Calculated properties

DFT (r2SCAN) gives SrFeGe [P4/nmm] a D(E_F) of 0.047 per eV per atom.